Computed values

r²SCAN+SOC predicts that lautite (CuAsS) (Pnma) (remark: The undoped crystal's own electrons and holes change the coefficient by 10 μV/K or more up to 10¹⁹ per cm³ at 300 K, up to 10²⁰ at 600 K and up to 10²⁰ at 900 K, and the second set's often at heavier doping and lower temperature too. Those values, of which some even have their sign reversed, hang on the overlap, and on giving electrons and holes the same relaxation time. r2SCAN can close a real gap. HSE06 gives these bands a gap of 0.57 eV) has an intrinsic electrical conductivity divided by the relaxation time at room temperature of 1.5 ×10¹⁸ per Ω m s, an intrinsic electrical conductivity divided by the relaxation time at 600 K of 4.4 ×10¹⁸ per Ω m s and an intrinsic electrical conductivity divided by the relaxation time at 900 K of 8.8 ×10¹⁸ per Ω m s.
r²SCAN+SOC gives Mg5Pd10Si16 (F-43m) (remark: The undoped crystal's own electrons and holes change the coefficient by 10 μV/K or more up to 10²¹ per cm³ at 300 K, up to 10²¹ at 600 K and up to 10²¹ at 900 K, and the second set's often at heavier doping and lower temperature too. Those values, of which some even have their sign reversed, hang on the overlap, and on giving electrons and holes the same relaxation time. HSE06 gives these bands no gap) an intrinsic electrical conductivity divided by the relaxation time at room temperature of 32 ×10¹⁸ per Ω m s, an intrinsic electrical conductivity divided by the relaxation time at 600 K of 38 ×10¹⁸ per Ω m s and an intrinsic electrical conductivity divided by the relaxation time at 900 K of 42 ×10¹⁸ per Ω m s.